First-principles data

formula; symmetry; case; functional; remark; result
kermesite (Sb2OS2); -; O-site vacancy, 2i position, fractional coordinates 0.07, 0.91, 0.07; DD-RSH-CAM; further charges may be stable; "transition level ε(2+/0) measured from the VBM 1.95 eV; transition level ε(2+/0) measured down from the CBM 0.22 eV"
chalcopyrite CuAlSe2; -; Al antisite on the Se site; hybrid DFT (HSE06); -; "transition level ε(+/0) measured from the VBM 0.99 eV; transition level ε(+/0) measured down from the CBM 1.29 eV; transition level ε(0/−) measured from the VBM 1.79 eV; transition level ε(0/−) measured down from the CBM 0.49 eV"
Ta2O3(TeO3)2; No. 14; Ta interstitial; r2SCAN with HSE06 band edges; -; "transition level ε(0/−) measured from the VBM 3.35 eV; transition level ε(0/−) measured down from the CBM 1.32 eV"
chalcopyrite ZnSnN2; I-42d; Li on Zn's site; r2SCAN with HSE06 band edges; -; "transition level ε(0/−) measured from the VBM 0.05 eV; transition level ε(0/−) measured down from the CBM 1.12 eV"
ZnGa2O4; Imma; N on O's site, site 8i at 0.24 0.25 1.0; hybrid DFT (HSE06); -; "transition level ε(0/−) measured from the VBM 1.63 eV; transition level ε(0/−) measured down from the CBM 1.74 eV"
Ge3TeSe2; No. 156; Tb substituting for Ge, Wyckoff position 1a (0, 0, 0); r2SCAN+rVV10 with HSE06 band edges; 4f levels left out; "transition level ε(+/−) measured from the VBM 0.58 eV; transition level ε(+/−) measured down from the CBM 0.11 eV"
InSbO4; No. 14; Mg substituting for In; hybrid DFT (HSE06); further charges may be stable; "transition level ε(0/−) measured from the VBM 0.69 eV; transition level ε(0/−) measured down from the CBM 2.05 eV"
Mg3Te2Se; No. 9; Te-site vacancy, Wyckoff position 4a (0.39, 0.25, 0.64); DD-RSH-CAM; -; "transition level ε(2+/0) measured from the VBM 2.22 eV; transition level ε(2+/0) measured down from the CBM 1.71 eV; transition level ε(0/−) measured from the VBM 3.40 eV; transition level ε(0/−) measured down from the CBM 0.52 eV; transition level ε(−/2−) measured from the VBM 3.84 eV; transition level ε(−/2−) measured down from the CBM 0.08 eV"
scandium indium zirconium selenide (Sc3In3ZrSe8); No. 166; Hf substituting for Sc; r2SCAN+rVV10 with HSE06 band edges; -; "transition level ε(+/0) measured from the VBM 0.28 eV; transition level ε(+/0) measured down from the CBM 0.01 eV"
Ag2BeGeS4; I-4; F on S's site; hybrid DFT (HSE06); -; "transition level ε(+/0) measured from the VBM 1.21 eV; transition level ε(+/0) measured down from the CBM 1.45 eV; transition level ε(0/−) measured from the VBM 1.27 eV; transition level ε(0/−) measured down from the CBM 1.39 eV"
quartz (SiO2); No. 154; C substituting for Si complexed with Li in an interstitial position; hybrid DFT (HSE06); C_Si–Li_i can rearrange into a lower defect; "transition level ε(+/0) measured from the VBM 5.72 eV; transition level ε(+/0) measured down from the CBM 2.07 eV; transition level ε(0/−) measured from the VBM 5.87 eV; transition level ε(0/−) measured down from the CBM 1.91 eV"
Rb2SbB3O8; No. 14; Si substituting for Sb; r2SCAN with HSE06 band edges; further charges may be stable; "transition level ε(0/−) measured from the VBM 2.64 eV; transition level ε(0/−) measured down from the CBM 3.03 eV"
monoclinic HfO2; P21/c; N on O's site; PBE0; N_O(+5) may not be converged; transition level ε(5+/4+) measured from the VBM 0.91 eV
zircon-type HfSiO4; -; As in an interstitial position; hybrid DFT (HSE06); -; "transition level ε(5+/3+) measured from the VBM 1.87 eV; transition level ε(5+/3+) measured down from the CBM 5.36 eV; transition level ε(3+/+) measured from the VBM 3.30 eV; transition level ε(3+/+) measured down from the CBM 3.93 eV; transition level ε(+/0) measured from the VBM 4.19 eV; transition level ε(+/0) measured down from the CBM 3.04 eV"
gallium oxide (Ga2O3); No. 60; N substituting for O, Wyckoff 8d, x = 0.15, y = 0.39, z = 0.4; r2SCAN with HSE06 band edges; further charges may be stable; "transition level ε(3+/2+) measured from the VBM 1.23 eV; transition level ε(3+/2+) measured down from the CBM 3.07 eV; transition level ε(2+/+) measured from the VBM 1.37 eV; transition level ε(2+/+) measured down from the CBM 2.93 eV; transition level ε(+/0) measured from the VBM 1.63 eV; transition level ε(+/0) measured down from the CBM 2.67 eV"
tin sulfide (SnS2); No. 166; N substituting for S, direct coordinates 0 0 0.14, Wyckoff symbol 6c; hybrid DFT (HSE06); -; "transition level ε(2+/+) measured from the VBM 0.41 eV; transition level ε(2+/+) measured down from the CBM 1.86 eV; transition level ε(+/0) measured from the VBM 0.93 eV; transition level ε(+/0) measured down from the CBM 1.33 eV; transition level ε(0/−) measured from the VBM 1.36 eV; transition level ε(0/−) measured down from the CBM 0.91 eV"